Simulation summary

At the DFT-LDA level, ordered Si0.5Ge0.5 in P-3m1 shows an energy difference ΔE with respect to the zincblende phase of 12.74 meV atom⁻¹.